Calculations on a surface Ru atom (bonded to H and 9 Ru; 1.2 Å below the adsorbate-free surface's top heavy atom; one of 2 alike) beside intact adsorbed trisilylamine on Ru(0001)-p(2×2)-O (θ = 1/4, hcp sites) (adsorbed at an areal density of 0.99/nm²) with RPBE ΔSCF on r²SCAN+rVV10 geometries (remark: its lab check passed, but had no case like this; at best metastable, as a reacted form is lower) yield a Ru 3d5/2 core-level binding energy relative to EF (calibrated against one experimental peak) of 279.63 eV and a Ru 3d5/2 binding energy shift relative to the substrate peak of -0.37 eV.
Calculations on a surface Ru atom (bonded to H, 6 Al and 4 Ru, and to C of the adsorbate; 0.1 Å above the adsorbate-free surface's top heavy atom) beside reacted SiMe3(OMe) (split into C3H9OSi (on Al and Ru) and CH3 (on Al and Ru)) on bare RuAl(110) surface (adsorbed at an areal density of 1.00/nm²) with PBEsol ΔSCF on r²SCAN+rVV10 geometries (remark: its lab check passed, but had no case like this; its calibration, in a metal, may not carry over; other products may be lower) yield a Ru 3d5/2 core-level binding energy relative to EF (calibrated against one experimental peak) of 278.78 eV.